Calculated properties

formula; space group; functional; E_form [eV per atom]
Fe₃O₄F; Cc, monoclinic; r²SCAN; -1.78
CsCu2AuTe2; C2/m; r2SCAN+rVV10; -0.40